DFT results

HSE06 gives rhombohedral Ba2AuO2F (space group R-3m) an elastic constant C44 of 11.92 GPa, a Poisson's ratio (Hill average) of 0.382, a longitudinal speed of sound in a polycrystal of 3.128 km/s, a transverse speed of sound in a polycrystal of 1.366 km/s and an elastic Debye temperature of 162.1 K.
PBEsol+DMFT predicts that Hf incorporated on the Al sublattice (Hf_Al) in B2 NiAl (x_Hf = 12.5%) has a largest lasting moment of a d shell in the paramagnet of 0.041 μB and a largest instantaneous moment of a d shell of 0.961 μB.
GGA-PBEsol predicts that a neutral Sr vacancy in Sr2RuCoSi2 (space group P-4m2) (24-atom cell) has a density of states within about 0.4 eV of the Fermi level of 0.555 states/eV per atom.
LDA gives a neutral Sn antisite on the Ta site (Sn_Ta) (6-fold site) in hexagonal Ta4B3Sn (space group P63/mmc) (relative to the pure elements, supercell of 48 atoms) (remark: doubtful: it includes the strain energy of another functional's geometry) a formation energy of 5.97 eV.